Simulation summary

| Formula | Space group | System | Method | Remark | Result | experimental value |
|---|---|---|---|---|---|---|
| MgZn3Se2STe | Pm | - | r2SCAN meta-GGA | - | mean electronic relative permittivity 5.958; long-wavelength refractive index (mean over directions) 2.441 | - |
| Ca₂InSbO₆ | C2/m | ε_biax = +1.6% in the (100) plane | r²SCAN+D3(BJ)-ATM | - | mean electronic relative permittivity 3.911; long-wavelength refractive index (mean over directions) 1.978 | - |
| CaSiTeO₆ | P6̄c2 | +4.5% [0001] uniaxial strain, lateral dimensions fixed | HLE16 | - | mean electronic relative permittivity 2.995; long-wavelength refractive index (mean over directions) 1.731; birefringence (extraordinary less ordinary index) -0.181 | - |
| Tl₂TeSeO₆F₂ | Pm | - | DFT (PBEsol) | - | mean electronic relative permittivity 4.357; long-wavelength refractive index (mean over directions) 2.087 | - |
| Fr₂NbSeI₅ | I4mm | - | r2SCAN meta-GGA | doubtful | mean electronic relative permittivity 4.450; long-wavelength refractive index (mean over directions) 2.110 | - |
| Cs₂SbF₅ | Cmcm | - | r2SCAN meta-GGA | - | mean electronic relative permittivity 2.424; long-wavelength refractive index (mean over directions) 1.557 | - |
| Cs₂Li₄BiSb | Pmm2 | - | DFT (PBEsol) | doubtful | mean electronic relative permittivity 7.101; long-wavelength refractive index (mean over directions) 2.665 | - |
| BiInO₂S | P4mm | same cell size and shape as BiGaO₂S | DFT-LDA | - | mean electronic relative permittivity 7.189; long-wavelength refractive index (mean over directions) 2.681; birefringence (extraordinary less ordinary index) -0.348 | - |
| Ba3SrSn2Te6 | Cm | - | DFT (PBEsol) | - | mean electronic relative permittivity 9.481; long-wavelength refractive index (mean over directions) 3.079 | - |
| AgSbF₆ (silver(I) hexafluoroantimonate) | R3̄ | at 6 gigapascals | AK13 | - | mean electronic relative permittivity 2.329; long-wavelength refractive index (mean over directions) 1.526 | - |
| BaScGeF | P4/nmm | - | r²SCAN+D3(BJ) | doubtful | mean electronic relative permittivity 8.042; long-wavelength refractive index (mean over directions) 2.836 | - |
| HgSb₂Se₂Cl₂ | C2/m | - | r2SCAN meta-GGA | doubtful | mean electronic relative permittivity 7.994; long-wavelength refractive index (mean over directions) 2.827 | - |
| MgZn4SeTe4 | Imm2 | +2.4% uniaxial strain along [001] | DFT (PBEsol) | doubtful | mean electronic relative permittivity 8.073; long-wavelength refractive index (mean over directions) 2.841 | - |
| CaMg₂Se₃ | Immm | - | r²SCAN+D4 | - | mean electronic relative permittivity 5.594; long-wavelength refractive index (mean over directions) 2.365 | - |
| La₂TaNbO₈ | Cm | - | r2SCAN meta-GGA | - | mean electronic relative permittivity 4.854; long-wavelength refractive index (mean over directions) 2.203 | - |
| NaHO | Cmc21 | - | DFT-LDA | - | mean electronic relative permittivity 2.471; long-wavelength refractive index (mean over directions) 1.572 | NaHO (orthorhombic, Cmcm): refractive index = 1.472 (at 589 nm, greatest principal value) |